DFT results

Calculations on GeTa<sub>2</sub> [I4/mcm, No. 140] with MACE-MPA-0 (machine-learned potential) yield a V/N of 16.9 Å³/atom.
Calculations on AsIn<sub>4</sub>P<sub>2</sub>Sb [I-4, No. 82] with DFT-r2SCAN yield an E<sub>form</sub> of -0.32 eV atom⁻¹.